{"compound": "GdAu2In", "space_group": "Fm-3m", "method": "DFT (r2SCAN)", "color coordinate L*": 85, "color coordinate a*": -6, "CIE 1976 b* coordinate": 16, "CIE 1976 a,b chroma": 17}
{"compound": "La2S3", "space_group": "I-42d", "experiment": "La2S3 (phase not stated): cohesive energy 6.04 eV per atom (heats of formation), density 5000 kg/m³", "method": "r2SCAN+rVV10", "energy above the ground-state hull [meV per atom]": 18, "E_coh per atom [eV atom⁻¹]": 6.06, "density ρ [g/cm^3]": 4.98}
{"compound": "Co5Pt", "space_group": "Cmmm", "method": "DFT (r2SCAN)", "μ_Pt [μ_B]": 0.37}
{"compound": "Tl2CaPaTe4", "space_group": "P2/m", "method": "r2SCAN+rVV10", "electron DOS effective mass [m₀]": 3.6, "effective DOS Nc (T = 300 K) [per cm³]": 1.7e+20, "gap to the next-higher conduction band in the same spin channel [eV]": 0.07, "effective mass of a hole (m*h) [m₀]": 0.56, "m*_DOS,h [m₀]": 2.8, "valence-band effective DOS at 300 K [per cm³]": 1.2e+20}
{"compound": "Sr3GeP4", "space_group": "Pnma", "method": "r2SCAN+rVV10", "energy separation between the two highest valence bands [eV]": 0.00}
{"compound": "SrSc2Te4", "space_group": "Cmcm", "method": "r2SCAN+rVV10", "CBM effective mass [m₀]": 0.54}
{"compound": "Sn4AsTe3", "space_group": "P4/mmm", "method": "r2SCAN+rVV10", "remark": "metallic, and in good metals electrons carry most of the heat", "Pugh's ductility index (B/G)": 2.23, "speed of longitudinal sound waves [km/s]": 3.51, "transverse wave speed cT [km/s]": 1.86, "average sound velocity [km/s]": 2.08, "Debye temperature TD [K]": 200, "minimum phonon thermal conductivity [W/mK]": 0.42}
{"compound": "Sr3Ir4Ge4", "space_group": "I-43m", "method": "DFT (r2SCAN)", "Im ε_inter at ħω = 0.5 eV": 80, "Im ε_inter at ħω = 0.75 eV": 29, "Im ε_inter at ħω = 1 eV": 11, "Im ε_inter at ħω = 1.25 eV": 18, "Im ε_inter at ħω = 1.5 eV": 19, "Im ε_inter at ħω = 2 eV": 11}